Computed values

r²SCAN+U gives the (010) surface of NiAsO3 (space group P21/c) a VBM depth below vacuum of 6.00 eV.